amorphous InGaZnO4 of low density (4.75 g/cm³), O atom (bonded to 4 In; 2.64 Å from the defect) at an O vacancy (charge 0; the missing O was bonded to 3 In; nearest metals In at 1.9 Å, In at 2.1 Å, In at 2.4 Å, Ga at 3.3 Å and Ga at 3.6 Å) | r2SCAN meta-GGA (remark: not checked against measurements; a learned potential made the glass; with the core hole its sign may differ) | initial-state contribution to the O 1s binding energy shift from the average over O atoms in the defect-free film: 0.45 eV | O 1s binding energy shift in the initial-state approximation, relative to the same atom without the defect: 0.54 eV